DFT results

Q: What does DFT (r2SCAN) give for interstitial O atom in the vicinity of the a-HfO2/a-In3GaZn2O8 interface (5.8 Å into the amorphous In3GaZn2O8 from interface 2, bonded to 1 O at charge +2, bonded to 1 Ga + 2 In + 1 Zn at charge -2) (remark: one site in one model; one charge is only metastable; the glass itself may hold the carrier; includes a wider rearrangement of the stack; the defect moves or rebonds away from this site; not converged with the cell's size; the same calculation in HSE06 missed its lab check)?
A: The trap energy E_T − E_V for the +2/0 transition, with respect to the a-In3GaZn2O8 valence band is -0.07 eV.